{"compound": "5-layer stack of BN in Ab Ba Ac Ba Ab stacking", "system": "anion positions in capital letters, lowest atomic plane first", "method": "HSE06 on r2SCAN+rVV10 geometries", "remark": "not checked against measurements", "computed bandgap energy [eV]": 5.6}
{"compound": "perovskite SrTiO3 supercell of 4 formula units with 2 Ti replaced by Ta and 1 Sr removed", "system": "space group C2, fully optimized lattice, most stable atomic arrangement found", "method": "DD-PBE0 on r2SCAN+rVV10 geometries", "remark": "not checked against measurements; its symmetry isn't settled", "computed bandgap energy [eV]": 3.6}
{"compound": "a stack of WS2, MoS2 and WS2 (bottom to top) in AbA CaC AbA stacking", "system": "sites lettered from the bottom, anions in capitals, strained to a common lattice", "method": "rev-vdW-DF2 with spin-orbit coupling", "remark": "not checked against measurements", "computed bandgap energy [eV]": 1.1}
{"compound": "Lu-doped layered hexagonal Al0.67Sc0.33N (16.7% of cation sites, layers held flat)", "system": "relaxed lattice parameters and positions (zero stress), one Al24Sc16Lu8N48 SQS, no configurational averaging", "method": "HSE06 on r2SCAN+rVV10 geometries", "remark": "this method missed its lab check", "computed bandgap energy (counting any defect levels) [eV]": 2.2}
{"compound": "the 180° domain wall on (110) in polar orthorhombic (Pca21) HfO2", "system": "with the tetragonal pattern kept and the polar layers in register", "method": "r2SCAN+rVV10", "remark": "not checked against measurements", "computed bandgap energy (of a single domain, on the supercell's k-mesh) [eV]": 5.0, "computed bandgap energy (with the walls, on the supercell's k-mesh) [eV]": 4.9, "upward shift of the valence band top from its single-domain position [eV]": 0.07, "ΔEc relative to a single domain [eV]": 0.02}
{"compound": "Lu-doped wurtzite GaN with Lu on 33.3% of cation sites", "system": "(0001) growth plane, -1% biaxial strain, disorder represented by a single quasi-random Ga32Lu16N48 supercell", "method": "HSE06 on r2SCAN+rVV10 geometries", "remark": "this method missed its lab check", "computed bandgap energy (counting any defect levels) [eV]": 3.4}
{"compound": "Sc-doped zinc-blende AlN (37.5% of cations replaced)", "system": "relaxed lattice parameters and positions (zero stress), one Al30Sc18N48 SQS, no configurational averaging", "method": "HSE06 on r2SCAN+rVV10 geometries", "remark": "this method missed its lab check", "computed bandgap energy (counting any defect levels) [eV]": 4.0}
{"compound": "wurtzite Al0.67Sc0.33N with La on 16.7% of the cation sites", "system": "(0001) film at 0% biaxial strain, one quasi-random Al24Sc16La8N48 cell", "method": "HSE06 on r2SCAN+rVV10 geometries", "remark": "this method missed its lab check", "computed bandgap energy (counting any defect levels) [eV]": 3.2}
{"compound": "P42/nmc-phase ZrO2 with 3.12% Si cation substitution and uncompensated vacancies on 3.12% of the O sites", "system": "relaxed lattice parameters and positions (zero stress), one Zr31SiO62 SQS, no configurational averaging", "method": "HSE06 on r2SCAN+rVV10 geometries", "remark": "not checked against measurements", "computed bandgap energy (counting any defect levels) [eV]": 2.1}
{"compound": "perovskite CaTiO3", "system": "(001) film at -1% biaxial strain, space group Pm", "method": "DD-PBE0 on r2SCAN+rVV10 geometries", "remark": "not checked against measurements", "computed bandgap energy [eV]": 4.0}
{"compound": "t-phase Hf0.5Zr0.5O2 (P42/nmc) with 6.25% Ga (cation-site basis) and 1.56% compensating O vacancies (O-site basis)", "system": "polar-phase (111) in-plane lattice, ε∥ = +3%, this phase in its lowest-energy epitaxial orientation, single quasirandom Hf15Zr15Ga2O63 supercell", "method": "PBEsol", "remark": "not checked against measurements; the tetragonal cell is distorted, and is tetragonal only on average", "computed bandgap energy (counting any defect levels) [eV]": 4.0}
{"compound": "Mg-doped wurtzite ZnO with Mg on 50% of cation sites", "system": "ε = -2% (biaxial), (0001) film, Zn24Mg24O48 SQS supercell, collective wurtzite-to-wurtzite inversion via the layered-hexagonal geometry", "method": "HSE06 on r2SCAN+rVV10 geometries", "computed bandgap energy (at the transition state) [eV]": 4.2}